Calculated properties

GeSi5 in Pmma, #51, under an applied pressure of 1.5 GPa / GFN1-xTB (tight binding) / hole mass (harmonic mean over directions) 0.272 m_e
Ge2SSe in P2_1/m, #11, uniaxial strain ε = -1.6% along [100] / rev-vdW-DF2 / hole mass (harmonic mean over directions) 0.553 m_e / energy relative to the unstrained cell 0.469 meV/atom / uniaxial stress, positive in tension -0.360 GPa
double perovskite LiLa2RuO6, (010) biaxial strain, ε_∥ = -2.25%, ε_⊥ = 0 / vdW-DF2 (remark: doubtful: the gap is so narrow that the bands may be inverted) / hole mass (harmonic mean over directions) 2.286 m_e
TiSiO4 in P2, #3 / r2SCAN (remark: doubtful) / hole mass (harmonic mean over directions) 2.250 m_e
ScInGaN3 in C2/m, #12 / PBE / hole mass (harmonic mean over directions) 0.554 m_e / shear modulus (Hill average) 90.50 GPa / Young's modulus (Hill average) 233.1 GPa / highest zone-centre vibration of the computed cell 594.7 cm⁻¹ / energy relative to the Imm2 order -6.471 meV/atom
Li2MgSi2O6 in R-3, #148, under an applied pressure of 6 GPa / PBE+D3 / hole mass (harmonic mean over directions) 2.237 m_e
ScInGa2O6 in R3, #146 / r2SCAN (remark: doubtful) / hole mass (harmonic mean over directions) 1.983 m_e
In3Ga5Se8, atomically thin sheet / r²SCAN+D3(BJ) (remark: doubtful) / hole mass (harmonic mean over directions) 7.016 m_e